DFT results

[DFT (PBEsol)] AgTaS3 [Cmcm], neutral Ag vacancy defect, 30-atom simulation cell, with respect to the elemental phases: formation energy = 0.5 eV
[MACE-MPA-0 (machine-learned potential)] InF3 (11-20) surface [R-3c], 13.5-Å-thick slab: surface energy = 0.7 J/m2
[DFT (PBEsol)] In2Ga3N5 [R3m], neutral N vacancy defect (site 5 of 5), 30-atom simulation cell, with respect to the elemental phases: formation energy = 3.2 eV
[DFT (PBEsol)] Zr2Ti3N5 [R-3m], Ta replacing Zr, substitution level 1/8: density of states within about 0.4 eV of the Fermi level = 0.373 states/eV per atom